Computed values

Q: What does DFT (r2SCAN) give for a free-standing 0.78 nm thick (001) film of MoSi2 (space group I4/mmm) (6 atomic layers, both faces Si-terminated and cut 1.29 Å above the next Mo layer, with 9.7 H atoms/nm² adsorbed in an ordered layer on the top face)?
A: The height of H above the film's highest atom is 1.49 Å and the shortest distance from adsorbed H to Si is 1.49 Å.

Q: What does DFT (r2SCAN) give for GaAs (F-43m) with Te replacing 1.56% of the As atoms (3.4×10²⁰ cm⁻³) (periodic neutral impurities, r2SCAN lattice of the undoped host) (remark: the same calculation in HSE06 missed its lab check)?
A: The change from spin-orbit coupling in the optical effective mass (undoped host with as many electrons in rigid bands) is 1 %.

Q: What does r2SCAN+rVV10 give for Al/Nb-substituted SrTiO₃ in the perovskite structure (1 Ti-site Al and 1 Ti-site Nb per 8 f.u.) (lowest-energy ordering sampled, stress-free Pm structure) (remark: not checked against measurements)?
A: The effective coordination number of Ti is 5.9, the largest displacement of Ti from its ideal site is 0.08 Å, the mean bond length of Nb is 1.972 Å, the shortest bond of Nb is 1.963 Å, the effective coordination number of Nb is 6 and the largest displacement of Nb from its ideal site is 0.01 Å.

Task: estimate the r2SCAN ΔSCF on r2SCAN+rVV10 geometries result for a surface Ga atom (bonded to 3 As, and to O of the adsorbate; 0.5 Å below the adsorbate-free surface's top heavy atom) beside intact adsorbed EtOH on clean GaAs(110) (adsorbed at a surface density of 0.74 × 10¹⁴ per cm²) (remark: its lab check passed, but had no case like this; its calibration, in a metal, may not carry over).
Answer: core-level Ga 2p3/2 binding energy (from the vacuum level of the adsorbate-free surface, calibrated to one measured line) 1122.00 eV

Q: What does HSE06-D3(BJ)//r2SCAN+rVV10 give for the reaction O-H* + O-Sn(NMe2)3* → (O)2Sn(NMe2)2* + HNMe2 (later ligand exchange; following O-H* + Sn(NMe2)4 → O-Sn(NMe2)3* + HNMe2; the grafted Sn is bonded to one O and one OH of the surface) on hydroxylated rutile SnO2(110), with 4.7 terminal OH and 4.7 bridging OH per nm² (1.29 nm² cell) (remark: not checked against measurements; sensitive to the slab's thickness)?
A: The reaction energy (to the separated products, at the best site found) is 0.22 eV.

Q: What does DFT (r2SCAN) give for InGaZnO4 (R3m) with Ge on 11.1% of the Zn sites (1.4×10²¹ cm⁻³) (crystal with Ga and Zn in separate layers, periodic array of neutral dopants, at the undoped r2SCAN lattice, no spin-orbit coupling) (remark: the same calculation in HSE06 missed its lab check)?
A: The Fermi level above the valence band edge is 3.591 eV, the rise of the absorption edge is 1.849 eV, the optical effective mass of the electrons is 0.611 m_e and the unscreened plasma energy is 2.48 eV.

Task: estimate the RPBE on rescaled rev-vdW-DF2 geometries result for one Ru atom replacing one Al atom 5.4 Å under the Al-terminated (110) face of Al₃Ti (remark: the same calculation in rev-vdW-DF2 missed its lab check on pure metals).
Answer: substitution energy (Ru taken from solid Ru, Al returned to solid Al) 0.27 eV

Task: estimate the transition-state theory on ωB97M-V//r2SCAN+rVV10 result for the ligand transfer F* + AlCl(CH3)2 → Cl* + AlF(CH3)2, which hands Cl to a top Zr atom (originally bonded to 5 F and 3 O) on F-terminated m-ZrO₂(-111) (18.0 F nm⁻²) (simulation cell with a 1.33 nm² cross-section parallel to the surface) (remark: r2SCAN+rVV10 missed its lab check on barriers; a higher saddle may lie on the way; the barrier may be largely the molecule's release from another site; the products lie above the transition state; the starting site has a lower form; the surface is metastable, as it has a lower form).
Answer: log10 of the rate constant of crossing the barrier in s⁻¹ (from the adsorbed state, 150 °C) 4.1, log10 of the rate constant of crossing the barrier in s⁻¹ (from the adsorbed state, 250 °C) 5.8 and log10 of the rate constant of crossing the barrier in s⁻¹ (from the adsorbed state, 350 °C) 7.0

Q: What does RPBE//r2SCAN+rVV10 give for the reaction Co(HCOO)* + HCOOH(g) → Co(HCOO)2* + H* (on O) at a top Co atom (originally bonded to 5 O) on clean CoO(100) (simulation cell with a 1.42 nm² cross-section parallel to the surface) (remark: not checked against measurements; a structure isn't fully relaxed)?
A: The reaction energy of the ligand's uptake is -0.75 eV.

Task: estimate the ωB97M-V//PBE0-D3(BJ) result for the gas-phase reaction IrBr4 → IrBr3 + Br (remark: not checked against measurements; unsure, as CCSD(T) disagrees; a ground state's spin is unsure).
Answer: bond dissociation enthalpy at 298 K 161.8 kJ/mol, Gibbs energy of reaction at 298 K and 1 bar 123 kJ/mol, Gibbs energy of reaction at 500 K and 1 bar 95 kJ/mol and Gibbs energy of reaction at 700 K and 1 bar 67 kJ/mol

Q: What does optB88-vdW//r2SCAN+rVV10 give for the reaction Ru(tmm)(CO)3 → Ru(tmm)(CO)2* + CO* (Ru(tmm)(CO)3 = tricarbonyl(trimethylenemethane)ruthenium) at a full inhibitor layer of hexafluoroacetylacetone (enol) (bound by Hhfac → C5HO2F6* + ½ H2; 2.8 per nm²) on clean TiN(100) (cell footprint 1.78 nm²) (remark: not checked against measurements; from a constrained structure, not a true saddle; its electronic state is in doubt)?
A: The transition-state energy (relative to the separated reactants) is 3.33 eV, the activation barrier (from the adsorbed state) is 3.89 eV and the shift of the transition-state energy by the inhibitor (inhibited less uninhibited surface, each at its best site) is 3.90 eV.

Task: estimate the CCSD(T)//PBE0-D3(BJ) result for the gas-phase reaction AlMeCl2(NH2Me) → AlMeCl2 + MeNH2.
Answer: bond dissociation enthalpy at 298 K 149.6 kJ/mol

Task: estimate the DFT (PBEsol) result for the band of the O-H stretch of OH bonded to Hf and Si (one mode per cell) at the reacting site after the step Hf-O-H* + SiH3(NiPr2) → Hf-O-SiH3* + HNiPr2 (earlier: HfCl4 binds at O-H and loses Cl as HCl, then H2O replaces the grafted group's Cl with OH, releasing HCl (three times)) on α-cristobalite SiO₂(101) surface with 4.9 single silanol groups per nm² (cell covering 1.6 square nanometres) (remark: not checked against measurements; the product may have lower forms).
Answer: infrared intensity (per cell, field normal to the surface) 24 km/mol

Task: estimate the HSE06-D3(BJ)//r2SCAN+rVV10 result for the etch step *AlF + *N + HF(g) + H2O(g) → *AlF-F + *N-H + H2O(g) (HF splitting its H-F bond over AlF and N, with H2O as the proton's relay) on AlN(0001), with three F for every four top Al atoms (initial bonds (Å) of one N at the site: Al 1.91, Al 1.93, Al 1.94, Al 1.95, cell area (nm²): 1.00) (remark: one edge is a state of the slab's back; the polar slab has an unscreened field).
Answer: calculated gap of the thin slab with its surface states (before the step) 3.95 eV, highest occupied level of the slab (before the step, relative to vacuum) -9.03 eV and lowest unoccupied level of the slab (before the step, relative to vacuum) -5.08 eV

Task: estimate the scalar-relativistic CCSD(T) result for a free pair of neutral arsenic and cadmium atoms (state: lowest found, energy reference: free atoms) (remark: not checked against measurements).
Answer: interaction energy (1.4 Å apart) 29.65 eV, interaction energy (1.5 Å apart) 19.41 eV, interaction energy (1.6 Å apart) 12.71 eV, interaction energy (1.8 Å apart) 5.343 eV, interaction energy (2 Å apart) 2.158 eV and interaction energy (2.2 Å apart) 0.860 eV

Task: estimate the r2SCAN + harmonic transition-state theory result for interstitial phosphorus diffusion in AlTi (space group P4/mmm, tetragonal) (PH₃/H₂ atmosphere with 1 bar of each gas, along the fastest direction [001], extrapolated from the dilute regime assuming no compound forms) (remark: not checked against measurements; run without spin, though r2SCAN would give the crystal moments).
Answer: log10 of the permeability in atoms/(m s) (100 °C) -11.6, log10 of the permeability in atoms/(m s) (400 °C) 4.1 and log10 of the permeability in atoms/(m s) (800 °C) 11.5

Q: What does LAK on r2SCAN geometries give for an In atom (bonded to 4 O and 1 H; to 5 O without the defect; 1.79 Å from the defect) at interstitial H (charge -1; as H on metal; nearest metals Zn at 1.7 Å, In at 1.8 Å, Zn at 2.7 Å, Zn at 2.8 Å and Zn at 2.8 Å) in amorphous In-Zn oxide (In:Zn = 1:1) (remark: such values missed their lab check, which had only other elements; a learned potential made the glass; usually not the lowest form at this charge)?
A: The quadrupole coupling C_Q of ¹¹⁵In is 318 MHz.

Task: estimate the ωB97M-V//ωB97X-D3(BJ) result for the loss of H⁻ from SiH₃Br on gas-phase electron attachment to leave neutral SiH₂Br (remark: not checked against measurements).
Answer: thermochemical threshold energy at 0 K 3.11 eV

Q: What does DFT (r2SCAN) give for an O atom (bonded to 2 In and 2 Zn; 3.95 Å from the defect) at interstitial H (charge -1; as a hydroxyl; nearest metals Zn at 2.3 Å, Ga at 2.3 Å, In at 2.6 Å, Ga at 2.7 Å and Ga at 3.2 Å) in InGaZnO₄ in the amorphous phase (remark: such values missed their lab check; a learned potential made the glass; it may ionize in a larger cell; metals trap two of the electrons, and in HSE06 such forms are almost never as stable as charge +1; includes a lasting rearrangement of the glass; the sign means little, as η is near 1)?
A: The quadrupole coupling C_Q of ¹⁷O is -1.98 MHz and the field-gradient asymmetry η is 0.96.

Task: estimate the DFT (r2SCAN) result for ZnO (P63mc) with Sn on 2.08% of the Zn sites (8.8×10²⁰ cm⁻³) (periodic array of neutral dopants, at the undoped r2SCAN lattice, no spin-orbit coupling) (remark: not checked against measurements).
Answer: calculated band gap of the undoped host 1.232 eV and calculated gap between the doped cell's filled and empty bands (at the sampled k-points) 0.614 eV

Q: What does r2SCAN + Boltzmann transport with a constant relaxation time give for Ru₂CaGe₂ (space group I4/mmm, tetragonal) (relaxed using the r2SCAN functional) (remark: this method missed its lab check on Hall coefficients for a constant mean free path; so anisotropic that a polycrystal's value can lie far from the mean)?
A: The ordinary weak-field Hall coefficient at 295 K (negative if electron-like) (field along a) is -9.92 ×10⁻¹⁰ m³/C, the ordinary weak-field Hall coefficient at 295 K (negative if electron-like) (field along c) is 2.19 ×10⁻¹⁰ m³/C and the ordinary weak-field Hall coefficient at 295 K (negative if electron-like) (averaged over directions) is -5.88 ×10⁻¹⁰ m³/C.

Task: estimate the r2SCAN+rVV10 result for the reaction Ag(acac)* → Ag vacancy + Ag(acac)(g) at a top Ag atom (originally bonded to 4 Cl) on AgCl(100) (simulation cell with a 1.81 nm² cross-section parallel to the surface) (remark: not checked against measurements; the whole slab distorted, so it may not be the real surface).
Answer: desorption energy of the etch product 2.97 eV

Q: What does rev-vdW-DF2 give for the band of the antisymmetric Mo-F stretch of F bonded to Mo (mixed with the torsion of NH2 bonded to Si; the lower in wavenumber of 2 such; one mode per cell) at the reacting site after the step N-MoF5* + NH3 → N-MoF4(NH2)* + HF (earlier: MoF6 binds at N-H and loses F as HF; one surface proton had also moved) on NH₂/NH-terminated β-Si₃N₄(0001) (6.0 NH₂ nm⁻², 6.0 NH nm⁻²) (cell covering 1.5 square nanometres) (remark: the product may have lower forms)?
A: The mean length of the stretching bonds is 1.983 Å.

Q: What does ωB97M-V//ωB97X-D3(BJ) give for the reaction C₂F₃Br(g) → CFBr(g) + CF₂(g) (parent molecule: bromotrifluoroethylene) (remark: not checked against measurements)?
A: The bond dissociation energy at 0 K is 3.50 eV.

Q: What does DFT (r2SCAN) give for an O atom (bonded to 3 Ga; 2.42 Å from the defect) at an O vacancy holding one H (charge -1; as H on metal; the missing O was bonded to 3 Ga; nearest metals Ga at 1.7 Å, Ga at 1.8 Å, Ga at 2.5 Å, Ga at 3.0 Å and Ga at 3.7 Å) in Ga₂O₃ in the amorphous phase (remark: not checked against measurements; a learned potential made the glass; metals trap two of the electrons, and in HSE06 such forms are almost never as stable as charge +1; without the cell's charged background, about 0.2 eV higher per unit of positive charge; with the core hole its sign may differ)?
A: The initial-state O 1s binding-energy shift (relative to its element's mean in the defect-free film) is 0.03 eV and the initial-state O 1s binding-energy shift (relative to the same atom without the defect) is 0.00 eV.

Task: estimate the ωB97M-V/SMD//B3LYP-D4 with no outer waters result for the aqueous conversion of [Ru(C6H4O2)(H2O)4] (octahedral, singlet, ligand bound by 2 phenolic O) to [Ru(C6H5O2)(OH)(H2O)4] (octahedral, singlet, ligand bound by 1 phenolic O, protonated at phenolic O) (balanced by liquid water; ligand, in any protonation state: catecholate) (remark: not checked against measurements).
Answer: standard Gibbs energy change at 25 °C 30.5 kJ/mol

Q: What does rev-vdW-DF2 give for the reaction Ni(CH3NC(CH3)NCH2)(Me-amd)* → Ni(Me-amd)* + CH3NC(CH3)NCH2* on Al/Ni-terminated NiAl(110) (Me-amd: N,N'-dimethylacetamidinate)?
A: The Ni-N distance in the transition state (breaking bond) is 2.39 Å, the magnitude of the transition state's imaginary frequency (rigid slab) is 127 cm-1, the net Bader charge on the adsorbate in the transition state is -2.03 e and the zero-point correction to the forward barrier is -0.05 eV.

Task: estimate the r2SCAN+rVV10 result for the etch step (*Si)2SiF2 + F2(g) → (*Si)SiF3 + *SiF (F2 breaking the Si-Si back bond; once the site has reacted with 1 F2) on Si(111), with one F on each top Si atom (1.15 nm² cell) (remark: not checked against measurements; an adsorbed atom ends beneath the surface; an adsorbed atom starts beneath the surface).
Answer: reaction energy (from the separated reactants to the product, at the best site found) -7.60 eV

Task: estimate the r2SCAN ΔSCF on r2SCAN+rVV10 geometries result for a C atom (bonded to 2 H, C and Ru; one of 2 alike) of intact adsorbed tricarbonyl(2,3-dimethylbutadiene)ruthenium on bare W(110) (coverage 0.88 per nm²) (remark: not checked against measurements; at best metastable, as a reacted form is lower).
Answer: core-level C 1s binding-energy shift (relative to C bonded to 2 H, C and Ru in gaseous Ru(dmbd)(CO)3, after adding the adsorbate-free surface's work function) -1.23 eV, initial-state part of the C 1s shift (relative to C bonded to 2 H, C and Ru in gaseous Ru(dmbd)(CO)3, after adding the adsorbate-free surface's work function) 0.84 eV and final-state (screening) part of the C 1s shift (relative to C bonded to 2 H, C and Ru in gaseous Ru(dmbd)(CO)3, after adding the adsorbate-free surface's work function) -2.07 eV

Q: What does r2SCAN+rVV10 give for perovskite SrTiO3 with 1 Na for Sr and 1 F for O in 8 formula units (lowest arrangement found, stress-free, space group Cm, pseudocubic axes a ≤ b ≤ c) (remark: not checked against measurements; the cell is polar, so this may be a frozen ferroelectric's response; omits the quantum motion that keeps real SrTiO3 non-polar; includes local shifts around the defects)?
A: The ionic polarization from formal charges is 12.9 μC/cm².

Q: What does r2SCAN+SOC give for NiSb3 (space group Im-3) (r2SCAN structure)?
A: The mean Fermi velocity is 4.77 ×10⁵ m/s.

Q: What does HSE06 on r2SCAN geometries give for an O atom (bonded to 2 In and 1 Ga; 3.96 Å from the defect) at an O vacancy (charge +2; the missing O was bonded to 1 In and 2 Ga; nearest metals In at 2.2 Å, Ga at 2.2 Å, Ga at 2.3 Å, In at 3.4 Å and Zn at 3.4 Å) in amorphous oxide with a metal composition of In:Ga:Zn = 2:3:1 (remark: such values missed their lab check; a learned potential made the glass)?
A: The quadrupole coupling C_Q of ¹⁷O is 4.89 MHz.